compound & symmetry & system & theory & remark & result \\
\hline
Ti$_2$VCN$_2$ & I4mm & oxygen incorporated on the carbon sublattice (O$_{\mathrm{C}}$), 1 of 5 replaced & DFT-PBEsol & - & density of states within about 0.4 eV of the Fermi level 0.483 states/eV per atom; spin polarisation near the Fermi level 3.76 %; net spin moment of the cell 0.917 μB; largest spin moment on one atom 0.703 μB \\
CrPt2Pd & P4/mmm & neutral Cr vacancy, 32-atom cell & DFT-PBEsol & - & mean outward shift of the defect site's first shell of neighbours -0.008 Å; largest shift of a host atom 0.035 Å \\
rock-salt lead(II) telluride & - & nickel incorporated on the lead sublattice (Ni$_{\mathrm{Pb}}$), 1 of 16 replaced & r²SCAN+rVV10 & - & net spin moment of the cell 2 μB; largest spin moment on one atom 1.351 μB \\
NiAgCu$_2$ & R3m & - & DFT-PBEsol & - & formation energy 0.13 eV per atom \\
VPt$_2$S$_4$Te$_2$ & C2/m & - & HISS & - & largest spin moment on one atom 1.879 μB \\
Ba$_2$TaO$_4$ & I4/mmm & neutral vacant oxygen site (Va$_{\mathrm{O}}$) (next to 1 Ta), calculated in a cell of 35 atoms & DFT-PBEsol & - & mean outward shift of the defect site's first shell of neighbours 0.011 Å; largest shift of a host atom 0.053 Å \\
Rb2ZrCl4Br2 & I4/m & - & DFT-r2SCAN & doubtful & mean electron effective mass 2.10 electron masses \\
WMoS$_2$Se$_2$ & P-6m2 & chromium incorporated on the tungsten sublattice (Cr$_{\mathrm{W}}$) (next to 6 S), 1 of 6 replaced & DFT-HSE06 & - & calculated gap between filled and empty levels 0.157 eV \\
Pt5Ni4 & - & (001) film, about 8 Å thick ({210} on the underlying cubic axes) & DFT-PBEsol & - & net magnetic moment 0.43 μB per atom \\
HfTiMoNi & F-43m & - & MACE-MPA-0 (machine-learned potential) & - & bulk modulus 149 GPa \\
SrPtGa$_3$ & Cmcm & - & DFT-HSE06 & - & calculated band gap 0.00 eV \\
In$_4$Se$_3$S & R3m & neutral vacant indium site (Va$_{\mathrm{In}}$) (site 4 of 4), 32-atom cell, chemical potentials of the pure elements & rVV10 & - & formation energy 2.30 eV \\